Simulation summary

compound & symmetry & case & functional & remark & result \\
\hline
the reaction BH2Cl* → BH2* + Cl* on Mo(110) & - & - & rev-vdW-DF2 & not checked against measurements & surface reaction energy ΔE, each adsorbate in its own cell -0.92 eV \\
atomic H adsorbed on Rh(211) precovered with 2.2 (Cp) per nm² & - & 1.78 nm² cell & rev-vdW-DF2 & - & shortest interfacial H–Rh bond, adsorbate H to surface Rh 1.75 angstrom \\
the aqueous cleavage of the Si-H bond of Si(SiH3)3-H (a cluster model of silicon) by water & - & 3 further explicit waters, in pure water, associative path & DLPNO-CCSD(T)/CBS//B3LYP-D4 plus ωB97M-V/SMD solvation & this method missed its lab check & activation free energy at 25 °C (largest rise from the reactants or any earlier minimum) 160.9 kJ mol⁻¹; log10 of the reaction rate per bond in 1/s from the Eyring equation for pure water at 25 °C -15.4 \\
(001) facet of SnF4 & - & reaction Sn(NMe2)* + F* + Ga(NMe2)3(g) → Sn(NMe2)2* + GaF(NMe2)2(g) at a top Sn atom (originally bonded to 6 F), 1.65 nm² cell & r2SCAN+rVV10 & not checked against measurements; a state may be metastable & energy change on ligand uptake -0.27 eV \\
C (carbon) & Fd-3m & F_C, in the growth that favours it most, with chemical potentials relative to the elements of -2.54 eV for F and 0.12 eV for C & r2SCAN with HSE06 band edges & a lower state may be missing; not checked against measurements & charge-state +1 formation energy (E_F at the VB maximum) 8.19 eV \\
amorphous indium gallium zinc oxide with an atomic ratio of In:Ga:Zn = 2:2:1 & - & O atom (bonded to 2 In and 1 Ga; 3.21 Å from the defect) at interstitial H (charge -1; as H on metal; nearest metals In at 1.7 Å, In at 3.1 Å, In at 3.2 Å, Ga at 3.4 Å and Ga at 3.5 Å) & HSE06 on r2SCAN geometries & such values missed their lab check; a learned potential made the glass; usually not the lowest form at this charge; includes a lasting rearrangement of the glass & ¹⁷O quadrupolar coupling constant C_Q 5.36 MHz \\
the gas-phase reaction Cu(hfac)(cod) → Cu(hfac) + cod & - & cod: 1,5-cyclooctadiene, hfac: hexafluoroacetylacetonate & a collision-limit estimate on PBE0-D3(BJ) with Lindemann falloff & not checked against measurements & log10 of the upper-bound first-order rate constant (s⁻¹) at 300 °C under 100 Pa of N2 2.9 \\
monoclinic HfO2 & P21/c & interstitial F next to interstitial H, net spin 1 μB at charge -1 and 0 μB at charge -2, in a metastable form at charge -2 & DD-r2SCAN & one charge is never the lowest (negative U); the pair isn't bound at some charges; the host also self-traps holes; such values missed their lab check & free-to-bound emission linewidth at 0 K (hole capture in charge state -2) 0.48 eV \\
amorphous InGaZnO4 & - & O atom (bonded to 1 In and 2 Ga; 2.81 Å from the defect) at an O vacancy holding one H (charge -1; as H on metal; the missing O was bonded to 2 In and 1 Ga; nearest metals In at 1.9 Å, In at 2.5 Å, Ga at 3.1 Å, Ga at 3.7 Å and Ga at 3.8 Å) & DFT (r2SCAN) & such values missed their lab check; a learned potential made the glass; it may ionize in a larger cell; metals trap two of the electrons, and in HSE06 such forms are almost never as stable as charge +1; the sign means little, as η is near 1 & ¹⁷O quadrupolar coupling constant C_Q 3.52 MHz; quadrupole asymmetry parameter η 0.92 \\
SiH4/α-Al2O3(0001), hydroxylated (terminal OH: 5.1 nm⁻², bridging OH: 5.1 nm⁻²) & - & coverage 0.73 per nm², intact & rev-vdW-DF2//r2SCAN+rVV10 & not checked against measurements & energy of adsorption, negative when adsorption is favorable -0.22 eV \\
Si(001)-(2×1) with all other surface sites capped by H & - & reaction Si2H6(g) → SiH3* + SiH3* (dissociative adsorption) at the two atoms of one dimer (bare Ge and bare Ge), 2.36 nm² cell & ωB97M-V//r2SCAN+rVV10 & not checked against measurements & E_ads before reaction (negative = bound) -0.54 eV; energy of reaction, from isolated reactants to product -2.42 eV \\
surface-bound NO on the mixed Ni/Si-terminated (111) plane of NiSi & - & 1.16 nm² cell & r2SCAN+rVV10//rev-vdW-DF2 & not checked against measurements; the surface itself rearranges; may be too high, as it was run without spin & adsorption energy per adsorbate averaged over the adlayer, 3.5 per square nanometre, negative if bound -2.95 eV; adsorption energy per adsorbate averaged over the adlayer, 4.3 per square nanometre, negative if bound -2.92 eV; adsorption energy per adsorbate averaged over the adlayer, 5.2 per square nanometre, negative if bound -2.70 eV; adsorption energy per adsorbate averaged over the adlayer, 6.9 per square nanometre, negative if bound -2.39 eV; adsorption energy per adsorbate averaged over the adlayer, 8.6 per square nanometre, negative if bound -2.12 eV \\
polycrystalline CsCl-type IrAl interconnect with a 1 nm non-conducting liner & - & trench twice as deep as wide, 295 K, diffuse walls, grains as long as the conductor is wide & r2SCAN + a Boltzmann-Landauer line model & not checked against measurements; some of the line model's inputs missed their lab checks; the comparison may favor copper; the functionals differ widely on the bulk resistivity; the grain boundaries' resistance may not be converged & line resistance relative to a Cu line with a 1 nm liner, 10 nm wide trench 13.7; line resistance relative to a Cu line with a 1 nm liner, 20 nm wide trench 11.7; line resistance relative to a Cu line with a 1 nm liner, 50 nm wide trench 8.60 \\
3C-SiC & F-43m & B on C's site next to B on C's site, in its lowest form at each charge & DD-r2SCAN & not checked against measurements & ΔV_rel (q = -1, E_F = E_V) 9.9 Å3; relaxation volume in charge state -1 with the Fermi level at the conduction band minimum 10.2 Å3; (dE_f/dε_∥)_min over orientations, (001) biaxial strain, tension positive, q = -1, E_F = E_VBM -229 meV/%; upper bound over defect orientations of the formation energy change per unit tensile biaxial strain in the (001) plane, charge -1, Fermi level at VBM -127 meV/%; strain derivative of the defect formation energy for uniaxial stress along [110] (tensile strain positive), charge state -1, E_F at the VBM, minimum over defect orientations -126 meV/%; upper limit over orientations of the formation energy vs. tensile strain slope, uniaxial stress along [110], charge -1, Fermi energy at the valence band edge -9 meV/% \\
gas-phase dissociation GaH2Ph⁻ → GaHPh + H⁻ & - & - & ωB97M-V//ωB97X-D3(BJ) & not checked against measurements & dissociation energy D_0 3.05 eV \\
the third intermediate in the aqueous cleavage of the Si-N bond of Si(NH2)3-NH2 (a cluster model of silicon nitride) by H3PO4 with H3O⁺ & - & 3 further explicit waters, etchant at 1 mol/L, its parts already together, associative path; at this point: adduct & B3LYP-D4/C-PCM & - & Si(central)–N(leaving) bond length 1.956 angstrom; new-bond length d(Si–O) 1.646 angstrom; angle between the newly bound group and the leaving group at the reaction center 87 deg \\
NiGe2 (nickel digermanide) & Cmce & r2SCAN structure, axes c < b < a & HSE06 + Boltzmann transport with a constant mean free path & not checked against measurements & [ρ(B) − ρ(0)]/ρ(0) (orbital, B ⊥ J, mean of three axes, Bλ = 100 T nm) 2.3 %; [ρ(B) − ρ(0)]/ρ(0) (orbital, B ⊥ J, mean of three axes, Bλ = 1000 T nm) 55 %; longitudinal orbital magnetoresistance Δρ/ρ at Bℓ = 100 T nm, averaged over three axes 0.89 %; longitudinal orbital magnetoresistance Δρ/ρ at Bℓ = 1000 T nm, averaged over three axes 16 % \\
wurtzite aluminium nitride & - & P_N, charge +3, spin 1/2, about C1 symmetry, nucleus: P with 1 N at 1.78 Å and 4 Al at 2.22 to 2.51 Å, part of the defect and with the most spin & r2SCAN on HSE06 geometries & a lower, rearranged state exists; the isotropic part lacks core polarization & isotropic hfcc a(³¹P) 172 MHz; dipolar ³¹P hyperfine coupling T (A∥ = A_iso + 2T) 205 MHz \\
α-cristobalite SiO2(101) with 4.9 single silanols per nm² & - & band of the skeletal bend at N bonded to two C and Hf (mixed with the Hf-N stretch of N bonded to two C and Hf; the higher in wavenumber of 2 such; one mode per cell) at the reacting site after the step O-H* + Hf(NEtMe)4 → O-Hf(NEtMe)3* + HNEtMe, 1.6 nm² cell & r2SCAN+rVV10 & the product may have lower forms & weight of the assigned motion in the band 34 % \\
Mo(NH3)F3* dissociation to Mo(NH3)F2* and F* on the Mo/N termination of β-Mo2N(001) & - & - & harmonic transition-state theory on optB88-vdW//rev-vdW-DF2 & the same calculation in rev-vdW-DF2 missed its lab check on barriers & decadic logarithm of the forward rate coefficient in s⁻¹ at 200 °C 9.3; decadic logarithm of the forward rate coefficient in s⁻¹ at 300 °C 9.9; decadic logarithm of the forward rate coefficient in s⁻¹ at 400 °C 10.4; log₁₀(k_−1/s⁻¹), reverse step, per site with θ = 1 for each reacting adsorbate, T = 300 °C 9.1 \\
Ca-substituted polar orthorhombic Hf0.5Zr0.5O2 with Ca on 3.12% of cation sites and 1.56% of the O sites vacant to compensate it & - & (111) film at 0% biaxial strain, one quasi-random Zr16Hf15CaO63 cell, single domain, axis 1 the long one and 3 along the polarization as counted from fluorite & DFT (LDA) & not checked against measurements & piezoelectric constant e33 -1.48 C m⁻²; piezoelectric constant e31 -0.87 C m⁻²; piezoelectric constant e32 -1.49 C m⁻²; piezoelectric constant e15 -0.11 C m⁻²; piezoelectric constant e24 0.72 C m⁻² \\
NH2* + O* → NH* + OH* on NiAl(110) (Al/Ni termination) & - & - & harmonic transition-state theory on r2SCAN+rVV10//rev-vdW-DF2 & the same calculation in rev-vdW-DF2 missed its lab check on barriers; a lower minimum lies just before the saddle & lg(k_f/s⁻¹) at 200 °C, site-normalised, unit coverages 3.7; lg(k_f/s⁻¹) at 300 °C, site-normalised, unit coverages 5.3; lg(k_f/s⁻¹) at 400 °C, site-normalised, unit coverages 6.4 \\
D019 WIr3 & - & r2SCAN structure & r2SCAN + spin-orbit coupling & - & average carrier speed at the Fermi level 4.87 ×10⁵ m/s \\
Be-substituted polar orthorhombic ZrO2 with Be on 3.12% of cation sites and 1.56% of the O sites vacant to compensate it & - & stress-free, one quasi-random Zr31BeO63 cell & DFT (LDA) & not checked against measurements & unit-cell edge length a 5.208 angstrom; cell parameter b 5.034 angstrom; lattice constant c 5.025 angstrom \\